optB88-vdW//rev-vdW-DF2 predicts that the reaction Al(C2H5)2* + RuF5* → Al(C2H5)2F* + RuF4* on Al/Ru-terminated RuAl(110) (remark: this method puts whole depositions too far uphill) has a ΔE_rxn (species adsorbed separately) of -1.65 eV.
rev-vdW-DF2 predicts that the band of the C-C stretch of CH bonded to two C and Hf (mixed with the bend of CH bonded to two C and Hf; the higher in wavenumber of 2 such; 4 modes per cell) at the reacting site after the step O-H* + HfCp2Cl2 → O-Hf(C5H5)2Cl* + HCl on α-cristobalite SiO2(101) with a single-silanol density of 4.9 nm⁻² (1.6 nm² cell) (remark: such values missed their lab check in r2SCAN+rVV10; the product may have lower forms) has an ω_harm (intensity-weighted mean) of 1365 1/cm.
r2SCAN on HSE06 geometries predicts that the Si–vacancy complex (Si_Ge–Va_Ge) in tetragonal germanium oxide (charge -3, spin 1/2, about C1 symmetry, nucleus: Ge with 6 O at 1.86 to 1.91 Å, 4.37 Å from the atom with the most spin) (remark: the isotropic part lacks core polarization) has an isotropic hyperfine coupling A_iso of the ⁷³Ge nucleus of 0.99 MHz and a uniaxial part (A∥ − A_iso)/2 of the Ge-73 hyperfine tensor of -0.03 MHz.
optB88-vdW//rev-vdW-DF2 predicts that Pt(CH3)2(cod) adsorbed on Pt(111) (cod: 1,5-cyclooctadiene) (remark: the same calculation in rev-vdW-DF2 missed its lab check) has an energy of adsorption (negative = exothermic) of -2.19 eV and an E_f [reference phases: Pt(s), CH4(g), H2(g)] of 7.68 eV.
DFT-LDA predicts that GaN (wurtzite), Be content 8.33% and Ti content 8.33% of cation sites (stress-free, one quasi-random Ga40Be4Ti4N48 cell, uniform polarization reversal through the layered hexagonal structure) (remark: the same calculation in r2SCAN+rVV10 missed its lab check; real films switch at far lower fields) has an Ec (intrinsic, max. path slope, forward) of 31.1 MV/cm and a backward-switching intrinsic Ec, from the steepest gradient of the energy–polarization path of 29.7 MV/cm.
LAK on r2SCAN geometries gives an O atom (bonded to 4 In at 2.09 to 2.41 Å) in glassy In2O3 (defect-free, quenched sample 5) (remark: such values missed their lab check; a learned potential made the glass) a nuclear quadrupole coupling constant C_Q of ¹⁷O of -2.83 MHz.
r2SCAN+rVV10 predicts that Ti_2 on bare Si(100)-p(2×2) featuring buckled surface dimers, no passivation (lowest form found, unreacted with the surface) (remark: this method missed its lab check; may include a change of the surface itself; an atom lies within the surface; the intact adatom is only metastable; rests on an intact structure that is metastable against reacting with the surface; the flat form isn't level) has a per-atom dissociation energy of the supported cluster into isolated adatoms of -0.41 eV and an energy to remove one atom from the cluster as an isolated adatom of -0.82 eV.
HSE06 on r2SCAN+rVV10 geometries gives Y,Nb-codoped polar orthorhombic HfO2 (Pca2₁) with 6.25% Y and 6.25% Nb on the cation sites (clamped to the polar phase's (001) plane at -2% biaxial strain, in its own lowest orientation, one quasi-random Hf28Y2Nb2O64 cell) (remark: not checked against measurements) a relative energy with respect to the ferroelectric Pca2_1 film of -32.0 meV per formula unit.